First-principles data

crystal	symmetry	functional	result
OsBr2Cl8	C2/m	r²SCAN+rVV10	nearest-neighbour Br–Cl distance 2.19 Å; nearest-neighbour Os–Cl distance 2.28 Å
CdAlAsSe	R3m	r²SCAN+rVV10	EFG V_zz (Cd) -8.47 ×10²¹ V/m²; EFG asymmetry (Cd) 0.00; EFG V_zz (Al) 1.17 ×10²¹ V/m²; EFG asymmetry (Al) 0.00; absolute value of eQV_zz/h at the aluminum nucleus 4.16 MHz; position of the highest-frequency peak in the aluminum NQR spectrum 1.25 MHz